Pt3S2Se4 (P-3m1, no. 164) by HSE06 => calculated bandgap 0.00 eV
SSeZr (Imma, no. 74) by PBEsol => calculated bandgap 0.00 eV [lab value: SSeZr (P-3m1): band gap = 1.46 eV (single crystal, n-type, approximate)]
Li2NbO6Ta (Amm2, no. 38), under an applied pressure of 20 GPa by PBE => calculated bandgap 3.38 eV
MoS4W, isolated sheet, in-plane uniaxial ε = +3%, ⊥ shortest lattice translation by HSE06 => calculated bandgap 2.20 eV
CaSnO2 (R3m) by GW (G0W0@PBE) => calculated bandgap 2.62 eV
HfPtS2Se2 (P3m1, no. 156) by r²SCAN+D3(BJ) => calculated bandgap 0.77 eV
MoSe2, isolated sheet by PBE => calculated bandgap 1.45 eV
AlGaInN3 (P3m1, no. 156) by PBEsol => calculated bandgap 0.49 eV
rutile MgF2 (P42/mnm), at 7.5 GPa by HSE06@PBE => calculated bandgap 9.87 eV [lab value: MgF2 (P42/mnm) at ambient pressure: optical gap = 11.8 eV (single crystal, approximate one-photon absorption edge)]
CuAl2O4 (Fd-3m), on the lattice of CuGa2O4 by PBEsol => calculated bandgap 0.00 eV
LuTaO4 (P-4m2), at 9 GPa by GW (G0W0@PBE) (remark: doubtful) => calculated bandgap 2.23 eV
Sb2Te3, isolated sheet by HSE06 => calculated bandgap 1.04 eV